When a Mg dopant on a B site in h-boron nitride (at the measured lattice, charge +1, spin 1, about C3v symmetry, nucleus: B with 3 N at 1.44 Å, 3.75 Å from the atom with the most spin, mean of 6 alike) is calculated with PBEsol on HSE06 geometries, the ¹¹B isotropic HFCC is 1.39 MHz, the axial part b of the boron-11 hyperfine tensor (where A∥ = a + 2b) is 0.51 MHz, the CQ(¹¹B) is 3.45 MHz and the N↑ − N↓ in the atom's Voronoi cell is 0.004 electrons.